Calculated properties

LDA on r2SCAN geometries gives the antiphase boundary with (110) as its boundary plane in cubic GaAs [F-43m] (laterally displaced from the ideal geometry, in-plane biaxial strain ε = −2%) (remark: not checked against measurements) a planar fault energy of 458 mJ/m².

HSE06 on r2SCAN geometries predicts that the coherent twin on (111) whose composition plane is an anion layer in cubic MgO [Fm-3m] (remark: not checked against measurements) has a planar fault energy of 686 mJ/m².

PBEsol on r2SCAN geometries gives the antiphase boundary with (110) as its boundary plane in cubic InAs [F-43m] (laterally shifted from the ideal geometry, p = 2×10²⁰ cm⁻³) (remark: not checked against measurements) a planar fault energy of 343 mJ/m².

LDA on r2SCAN geometries predicts that the coherent twin boundary on (111) in GaP [F-43m] (a rotation twin, under 2% tensile biaxial strain in the plane) (remark: not checked against measurements) has a planar fault energy of 26.7 mJ/m².

r2SCAN gives the (111) intrinsic stacking fault in cubic Si [Fd-3m] (εzz = −3% (z ∥ plane normal), enthalpy at the corresponding fixed σzz) (remark: not checked against measurements) a planar fault energy of 86.8 mJ/m².

LDA on r2SCAN geometries gives the stacking fault on (110) in WSi2 [I4/mmm] (with a shift of 1/4[1-11], under 2% tensile biaxial strain in the plane) (remark: the same calculation in r2SCAN missed its lab check) a planar fault energy of 372 mJ/m².

r2SCAN predicts that the IDB*-type inversion domain boundary on the (10-10) plane of hexagonal CdS [P6_3mc] (remark: not checked against measurements) has a planar fault energy of 104 mJ/m².

LDA on r2SCAN geometries predicts that the antiphase boundary with (001) as its boundary plane in cubic Cu3Au [Pm-3m] (displacement vector 1/2[110]) (remark: the same calculation in r2SCAN missed its lab check) has a planar fault energy of 46.6 mJ/m².

PBEsol on r2SCAN geometries gives the (0001) ESF in hexagonal SiC [P6_3mc] (remark: not checked against measurements) a planar fault energy of -38.3 mJ/m².

PBEsol on r2SCAN geometries predicts that the IDB*-type inversion domain boundary on the (10-10) plane of hexagonal BeO [P6_3mc] (εzz = −3% (z ∥ plane normal), enthalpy at the corresponding fixed σzz) (remark: not checked against measurements) has a planar fault energy of 252 mJ/m².

r2SCAN gives the twin lamella three spacings thick on (111) in CdTe [F-43m] (both faces together) (remark: not checked against measurements) a planar fault energy of 9.2 mJ/m² and an unrelaxed fault energy of 9.4 mJ/m².

HSE06 on r2SCAN geometries gives the antiphase boundary with (110) as its boundary plane in cubic BN [F-43m] (after in-plane rigid-body translation from the ideal configuration) (remark: not checked against measurements) a planar fault energy of 6112 mJ/m².

LDA on r2SCAN geometries predicts that the I1 stacking fault on (0001) in CdSe [P63mc] (remark: not checked against measurements) has a planar fault energy of -3.1 mJ/m².

PBEsol on r2SCAN geometries predicts that the coherent twin interface on the (10-11) plane in hexagonal Ru [P6_3/mmc] (remark: not checked against measurements) has a planar fault energy of 617 mJ/m².

r2SCAN gives the coherent twin interface on the (10-12) plane in hexagonal Y [P6_3/mmc] (remark: not checked against measurements) a planar fault energy of 117 mJ/m².

PBEsol on r2SCAN geometries gives the (111) intrinsic stacking fault in cubic Pt [Fm-3m] a planar fault energy of 322 mJ/m².

HSE06 on r2SCAN geometries predicts that the (111) intrinsic stacking fault in cubic Ge [Fd-3m] has a planar fault energy of 68.6 mJ/m².

PBEsol on r2SCAN geometries gives the (0001) ESF in hexagonal ZnO [P6_3mc] (remark: not checked against measurements) a planar fault energy of 80.4 mJ/m².

PBEsol on r2SCAN geometries predicts that the I1 stacking fault on (0001) in hexagonal Ti [P6_3/mmc] (εzz = −3% (z ∥ plane normal), enthalpy at the corresponding fixed σzz) (remark: not checked against measurements) has a planar fault energy of 204 mJ/m².

HSE06 on r2SCAN geometries gives the (111) intrinsic stacking fault in cubic AlAs [F-43m] (εxx = εyy = −2%, with x and y in the plane) (remark: not checked against measurements) a planar fault energy of 14.8 mJ/m².

HSE06 on r2SCAN geometries predicts that the antiphase boundary with (110) as its boundary plane in cubic AlSb [F-43m] (with in-plane displacement from the ideal configuration, normal strain ε⊥ = +3%, including work against constant σ⊥) (remark: not checked against measurements) has a planar fault energy of 412 mJ/m².

r2SCAN gives the Holt-type inversion boundary lying in the (10-10) plane of hexagonal GaN [P6_3mc] (after in-plane rigid-body translation from the ideal configuration) (remark: not checked against measurements) a planar fault energy of 3630 mJ/m².

HSE06 on r2SCAN geometries gives the (110) APB with an in-plane rigid-body translation in cubic GaSb [F-43m] (after in-plane rigid-body translation from the ideal configuration) (remark: not checked against measurements) a planar fault energy of 544 mJ/m².

r2SCAN gives the antiphase boundary with (110) as its boundary plane in cubic InP [F-43m] (with in-plane displacement from the ideal configuration, normal strain ε⊥ = +3%, including work against constant σ⊥) (remark: not checked against measurements) a planar fault energy of 469 mJ/m².

PBEsol on r2SCAN geometries gives the antiphase boundary with (110) as its boundary plane in cubic ZnS [F-43m] (translated parallel to the fault from the ideal position, compressed 3% perpendicular to it at constant stress, mechanical work included) (remark: not checked against measurements) a planar fault energy of 2363 mJ/m².

r2SCAN predicts that the four-layer cubic inclusion on (0001) in hexagonal InN [P6_3mc] (for the two interfaces together) (remark: not checked against measurements) has a planar fault energy of 168 mJ/m² and an unrelaxed fault energy of 172 mJ/m².